Calculated properties

Compound; Symmetry; Case; Theory; Remark; Formation energy [eV per atom]; measured
TiSnSe4; P2/m; sheet, 1 layer; PET-MAD-S 1.6 (machine-learned potential); doubtful: it includes the strain energy of another functional's geometry; -0.8; -
AuCu2AsS4; P-42m; -; PBE+D4; -; -0.2; -
MoN; P6_3/mmc; -; vdW-DF-cx; doubtful: it includes the strain energy of another functional's geometry; -0.8; MoN (phase not stated): formation enthalpy = -70 kJ/mol
ZnSnO3; C2/m; -; MACE-MPA-0 (machine-learned potential); -; -1.7; -
HfZrNiP; P21/m; -; GGA-PBE; -; -1.0; -
MgCd3O4; Amm2; -; r²SCAN; -; -1.6; -
SrSn2Pb; P4/mmm; -; GGA-PBEsol; doubtful: it includes the strain energy of another functional's geometry; -0.4; -
Zn2Cd2S3Se; Cm; -; PW91; doubtful: it includes the strain energy of another functional's geometry; -0.7; -
AgCuS; Pnma; -; PET-OMAD-S (machine-learned potential); -; -0.1; -
Ga2Te3; Cc; -; DFT-LDA; doubtful: it includes the strain energy of another functional's geometry; -0.2; Ga2Te3 (F-43m): formation enthalpy = -199 kJ/mol (298 K, calorimetry)
LaYI6; R3; -; SevenNet-l3i5+D3(BJ) (machine-learned potential); -; -1.8; -
Ga4Se3Te3; Cm; -; SevenNet-0 (machine-learned potential); doubtful: it includes the strain energy of another functional's geometry; -0.2; -
orthorhombic WP2; -; -; GGA-PBEsol; -; -0.5; -
AlN; -; -; GGA-PBE; doubtful: it includes the strain energy of another functional's geometry; -1.5; formation enthalpy = -318 kJ/mol, or -1.648 eV/atom (hexagonal, 298 K)
SnGeTe3Se; -; sheet; r2SCAN+D3(BJ); doubtful: it includes the strain energy of another functional's geometry; 0.0; -
Pb3GeSSe2Te; -; sheet; GGA-PBE; -; -0.4; -
TaRu; R-3m; -; MACE-MPA-0 (machine-learned potential); -; -0.1; -
Ru2Si; Pnma; -; GGA-PBEsol; -; -0.4; -
InAsS4; P2/m; -; PBE+D3(BJ); -; -0.2; -
Pb4S2SeTe; C2/m; -; GGA-PBEsol; -; -0.5; -
Sr2SbVO6; Amm2; -; GGA-PBEsol; -; -2.3; -
K2ReI3Cl3; Fmm2; -; r²SCAN; doubtful: it includes the strain energy of another functional's geometry; -1.2; -
Ca3AsPO8; R3m; -; MACE-MPA-0+D3(BJ) (machine-learned potential); -; -2.8; -
HfZr2SnSe8; C2/m; sheet, 1 layer; PET-MAD-S 1.6 (machine-learned potential); doubtful: it includes the strain energy of another functional's geometry; -1.2; -
Ir2PtNiSi4; Pm; -; DFT-LDA; doubtful: it includes the strain energy of another functional's geometry; -0.7; -
Hf3Si3N8; C2; -; GGA-PBEsol; -; -1.3; -
Sb2Te3; Immm; -; MACE-MPA-0 (machine-learned potential); -; 0.0; Sb2Te3 (R-3m): formation enthalpy = -13.9 kcal/mol (298 K, EMF)
HfZrSe4; R-3m; -; r²SCAN; -; -1.2; -
Al4AsPS3; P-6m2; -; PBE+D3; -; -0.5; -
2H-SiC; P63mc; -; SCAN; doubtful: it includes the strain energy of another functional's geometry; -0.3; SiC (3C, F-43m): formation enthalpy = -66.9 kJ/mol (300 K)
L10 CoPt; P4/mmm; -; GGA-PBEsol; doubtful: it includes the strain energy of another functional's geometry; -0.1; -
AgAuAs2O6; C2/c; -; PBE+D3; doubtful: it includes the strain energy of another functional's geometry; -0.7; -